First-principles data

Compound  Space group  System  Theory  Remark  Result
gaseous AsMe  -  name: methylarsenic  binary-encounter-Bethe (BEB) theory on Hartree-Fock orbitals with an ωB97M-V threshold  not checked against measurements  peak total electron-impact ionization cross section 7.42 Å²; electron energy at the peak of the ionization cross section 59 eV
beta-trisilicon tetranitride  -  carbon–hydrogen complex (C_Si–Hᵢ), μ_tot(q = -2) = 1 μB, μ_tot(q = -3) = 0 μB, q = -2 in a metastable atomic configuration  r2SCAN  one charge is never the lowest (negative U); such values missed their lab check  relaxation energy (charge -2, from the geometry of charge -3) 1.81 eV; Huang Rhys factor (charge -2, from the geometry of charge -3) 46; effective phonon energy (charge -2, along the -2/-3 configuration coordinate) 36 meV; relaxation energy (charge -3, from the geometry of charge -2) 2.45 eV; Huang Rhys factor (charge -3, from the geometry of charge -2) 38; effective phonon energy (charge -3, along the -2/-3 configuration coordinate) 61 meV
near-interfacial V_O in an amorphous HfO₂/In₂O₃ bilayer, both layers amorphous  -  6.5 Å deep in the a-In₂O₃ layer measured from interface 1, bonded to 4 In  HSE06  one site in one model  net spin moment (charge state +2) 0.00 μB; shortest distance across the vacancy, In-In (charge state +2) 3.64 Å
SiHI adsorbate on NbSi₂(101̄2), Si-terminated  -  -  optB88-vdW//rev-vdW-DF2  the same calculation in rev-vdW-DF2 missed its lab check  formation energy (against SiH4(g), HI(g) and H2(g)) -1.62 eV
RhSi  Pnma  N trapped at a vacancy of Si, N next to 2 Si and 3 Rh, including the vacancy's formation, N taken from NH3 with release of H2, removed Si referred to the pure element  r2SCAN  not checked against measurements  solution energy (without zero-point energy) 5.00 eV; solution energy (with zero-point energy) 4.55 eV
aqueous cleavage of the Si-O bond of Si(CH3)2(CH2OC(O)(C(CH3)(=CH2)))-OCH3 by OH⁻  -  3 extra explicit H2O, [etchant] = 1 M, associative pathway  ωB97M-V/SMD//B3LYP-D4  this method missed its lab check; the change with temperature is unreliable  Gibbs energy barrier at 80 °C (largest rise from the reactants or any minimum reached first) 62.7 kJ/mol; log10 of the Eyring rate per bond in s⁻¹ (80 °C, 1 mol/L of etchant) 3.6
O vacancy close to the Si(001)/Al₂O₃ interface  -  3.8 Å into the amorphous Al2O3 from interface 2, the lower (001) face of Si against Al2O3, at a site bonded to 3 Al, Fermi level at the VBM of Si, against O2 molecules  HISS  one site in one model; includes a wider rearrangement of the stack; not converged with the cell's size; not checked against measurements  formation energy (charge +1) 6.15 eV
theta-CuAl2  I4/mcm  In on Al's site  RPBE  not checked against measurements  lowest principal value of the elastic dipole (positive if it expands the crystal) 4.6 eV; middle principal value of the elastic dipole (positive if it expands the crystal) 5.1 eV; highest principal value of the elastic dipole (positive if it expands the crystal) 5.8 eV